The (11-20) surface of La2LuScO6 in P3m1 (7.4 Å film) was studied in SOGGA (remark: doubtful: it includes the strain energy of another functional's geometry), where its surface energy equals 0.93 J/m2. Within SOGGA, the (001) NbWMo₂C₂ surface in P2₁, #4 (12.1 Å film) (remark: doubtful: it includes the strain energy of another functional's geometry) is found to have a surface energy of 3.68 J/m2.